Simulation summary

δ-HfN by r2SCAN meta-GGA → resistivity ρ at 300 K 15.9 uOhm cm [lab value: resistivity 32 μΩ cm (300 K)]
D022 TiAl3 by DFT (PBEsol) → resistivity ρ at 300 K 10.0 uOhm cm [lab value: TiAl3 (I4/mmm): resistivity 20 μΩ cm (film, approximate value)]